DFT results

Within PBEsol, NbTi2 in Fd-3m is found to have a spin polarization P close to the Fermi level of 1.18 %, an elastic constant C11 of 122.4 GPa, an elastic constant C12 of 92.21 GPa, an elastic constant C44 of -5.16 GPa, a largest single-site spin moment (m_max) of 0.415 μB and a direction-averaged Drude plasma frequency of 3.639 eV.